{"compound": "α-cristobalite SiO2(101) slab terminated by 4.9 single Si–OH groups per nm² of surface", "system": "etch step (*O)3Ge(OH) + HF(g) + H2O(g) → (*O)3GeF + H2O(g) + H2O(g) (HF replacing OH, with H2O as the proton's relay; Ge in place of the reacting Si atom), 1.63 nm² surface cell", "method": "RPBE//r2SCAN+rVV10", "remark": "r2SCAN+rVV10 missed its lab check on barriers; a lower path may exist", "activation barrier (from the adsorbed state) [eV]": 0.90, "transition-state energy (relative to the separated reactants) [eV]": 0.15, "reverse barrier (from the adsorbed products) [eV]": 0.96, "overall barrier (largest rise from any state to a later one, desorption included) [eV]": 0.90}
{"compound": "otherwise H-covered Si(111)", "system": "reaction SiHCl3(g) → SiCl3* + H* (dissociative adsorption) at two neighbouring top atoms (bare Si and bare Si), 1.15 nm² cell", "method": "HSE06-D3(BJ)//r2SCAN+rVV10", "remark": "r2SCAN+rVV10 missed its lab check on barriers", "activation barrier (from the adsorbed state) [eV]": 0.18, "transition-state energy (relative to the separated reactants) [eV]": -0.34, "reverse barrier [eV]": 2.49, "overall barrier (largest rise from any state to a later one) [eV]": 0.18}
{"compound": "hydroxylated m-HfO2(-111) with 2.3 terminal and 2.3 bridging OH groups per nm²", "system": "reaction O-H* + AlEt3 → O-AlEt2* + C2H6 (first ligand exchange), 1.31 nm² surface cell", "method": "r2SCAN+rVV10", "remark": "this method missed its lab check on barriers; other bonds change too", "activation barrier (from the adsorbed state) [eV]": 0.46, "transition-state energy (relative to the separated reactants) [eV]": -1.68, "reverse barrier (from the adsorbed products) [eV]": 0.92}
{"compound": "clean Mo(110) surface", "system": "reaction [C6H5N]H* + MoO2Cl2 → [C6H5N]MoO2Cl* + HCl at a full inhibitor layer of aniline (bound by aniline → C6H6N* + ½ H2; 2.6 per nm²), 1.54 nm² supercell", "method": "r2SCAN+rVV10", "remark": "not checked against measurements; the adsorbed precursor is ionized, so this holds only at about one per cell", "activation barrier (from the adsorbed state) [eV]": 1.60}